1. Ba2CaTeO6 (Fm-3m): DD-r²SCANH with spin-orbit coupling calculated bandgap energy 6.64 eV
2. SrYbAg2Sb2 (P3m1), non-spin-polarized: DFT (r2SCAN) calculated bandgap energy 0.00 eV
3. Lu3Hf4Nb3O20 (C2/c): r²SCANh calculated bandgap energy 5.08 eV
4. K2MgFeH6 (Fm-3m): DFT (r2SCAN) calculated bandgap energy 1.02 eV